First-principles data

formula, symmetry, system, functional, result, experiment
TiWMn4, "F-43m, No. 216", -, DFT-r2SCAN, DOS near EF (about ±0.4 eV) 1.325 states/eV per atom, -
Ti2TaRuAl4, Pmm2, "V substituting for Ta, 1 in 4", r2SCAN+SOC, DOS near EF (about ±0.4 eV) 0.640 states/eV per atom, -
Fe3Co2Pd, "P4/mmm, No. 123", -, DFT-r2SCAN, DOS near EF (about ±0.4 eV) 0.512 states/eV per atom; near-EF spin polarization -53.63 %; largest single-site spin moment (m_max) 3.105 Bohr magnetons, -
Nb2MoRu, Fm-3m, "neutral Ru vacancy, 32-atom cell", DFT-PBEsol, DOS near EF (about ±0.4 eV) 0.509 states/eV per atom, -
D019 MoCo3, -, "In substituting for Mo, 1 in 6", r2SCAN-L, DOS near EF (about ±0.4 eV) 0.960 states/eV per atom; near-EF spin polarization -15.38 %; M_tot per cell 8.536 Bohr magnetons; largest single-site spin moment (m_max) 0.628 Bohr magnetons, -
Cu6ZnO8, I4/mmm, "Se substituting for O, 1 in 16", DFT-HSE06, DOS near EF (about ±0.4 eV) 0.308 states/eV per atom, -
Ir3Zn, "P-6m2, No. 187", -, SOGGA, DOS near EF (about ±0.4 eV) 0.984 states/eV per atom, -
Cu2GeSe3, "Cm, No. 8", -, MS-B86bl, DOS near EF (about ±0.4 eV) 0.183 states/eV per atom, -
Zr2RhCo, "Cmcm, No. 63", -, BEEF-vdW, DOS near EF (about ±0.4 eV) 0.741 states/eV per atom, -
La2Zn5Sn, "P21/m, No. 11", "Y substituting for La (15-fold site), 1 in 8", DFT-HSE06, DOS near EF (about ±0.4 eV) 0.364 states/eV per atom, -
MnAl, "Pm-3m, No. 221", -, v2-sregTM, DOS near EF (about ±0.4 eV) 0.895 states/eV per atom; near-EF spin polarization -76.61 %; largest single-site spin moment (m_max) 1.882 Bohr magnetons, "MnAl (τ, P4/mmm): ordered moment 1.94 μB (for Mn)"
Ti2RhGa3, "P63/mmc, No. 194", "Ge substituting for Ga (11-fold site), 1 in 18", DFT-r2SCAN, DOS near EF (about ±0.4 eV) 0.527 states/eV per atom, -
MgYAu2, "P4/mmm, No. 123", "neutral Y vacancy, 32-atom cell", WC, DOS near EF (about ±0.4 eV) 0.492 states/eV per atom, -
SrCuPtGe2, "I-4m2, No. 119", "Bi substituting for Ge, 1 in 10", DFT-HSE06, DOS near EF (about ±0.4 eV) 0.326 states/eV per atom, -
Hf3Zr2C2N3, "Cm, No. 8", -, DFT-r2SCAN, DOS near EF (about ±0.4 eV) 0.234 states/eV per atom, -
ordered ZrPdAgIn0.5Al0.5, "P-4m2, No. 115", "Cd substituting for In, 1 in 4", DFT-r2SCAN, DOS near EF (about ±0.4 eV) 0.439 states/eV per atom, -
Sr2AgGe2, "C2/m, No. 12", "neutral interstitial C, 30-atom cell", WC, DOS near EF (about ±0.4 eV) 0.342 states/eV per atom, -
LaAuZn2In, I-4m2, "Pb substituting for In, 1 in 5", r2SCAN+rVV10+SOC, DOS near EF (about ±0.4 eV) 0.554 states/eV per atom, -
Sb8Se3, "C2/m, No. 12", -, HSE06+D3(BJ), DOS near EF (about ±0.4 eV) 0.120 states/eV per atom, -
MoSi2-type Au2Al, I4/mmm, "Ga substituting for Al, 1 in 16", AM05, DOS near EF (about ±0.4 eV) 0.241 states/eV per atom, -
MgPd14In, "P4/mmm, No. 123", "neutral interstitial B, 32-atom cell", DFT-PBEsol, DOS near EF (about ±0.4 eV) 1.027 states/eV per atom, -
ordered MoSi0.5Ge1.5, "Cm, No. 8", -, HSE12s, DOS near EF (about ±0.4 eV) 0.091 states/eV per atom, -
Ba3LaS4, P2/c, -, HSE12, DOS near EF (about ±0.4 eV) 0.244 states/eV per atom, -
La2Rh4Ga3Al, C222, "Hg substituting for Ga (5-fold site), 1 in 9", DFT-r2SCAN, DOS near EF (about ±0.4 eV) 0.512 states/eV per atom, -